Calculated properties

According to RPBE//rev-vdW-DF2, dissociation of adsorbed SiI2CH2CHCH2 into SiICH2CHCH2* and I* on Si-terminated NiSi2(111) (remark: not checked against measurements) has a reaction energy with each species adsorbed separately of -0.37 eV. At the ωB97M-V//r2SCAN+rVV10 level, the reaction WF6 → WF5* + F* (opening one of the surface's Si-O bonds) on amorphous SiO2 with a methylated surface, used as a model of SiOCH, having 2.8 Si-CH3 and 1.4 OH per square nanometer (1.45 nm² surface unit cell) (remark: not checked against measurements; one patch of a glass that a learned potential made; the slab may have a lower form) shows a reaction energy to the adsorbed products, relative to the separated reactants of 0.12 eV. According to rev-vdW-DF2//r2SCAN+rVV10, the reaction Mo(NtBu)2(NMe2)2 → Mo(NtBu)2(NMe2)* + NMe2* (Mo(NtBu)2(NMe2)2 = bis(tert-butylimido)bis(dimethylamido)molybdenum) at a full inhibitor layer of trimethoxy(propyl)silane (bound by Si(nPr)(OMe)3 → SiC5H13O2* + CH2O* + ½ H2; 2.0 per nm²) on clean (110) facet of W (1.48 nm² surface unit cell) (remark: not checked against measurements; a product has no bond to the surface, and might desorb; the inhibitors move aside, over an unknown barrier) has a reaction energy to the adsorbed products, relative to the separated reactants of 1.08 eV. According to RPBE//rev-vdW-DF2, the loss of one H atom from adsorbed RuH(PF3)3 to the Ru(0001) surface, leaving Ru(PF3)3* and H* (remark: this method puts whole depositions too far uphill) has a reaction energy with each species adsorbed separately of -0.12 eV.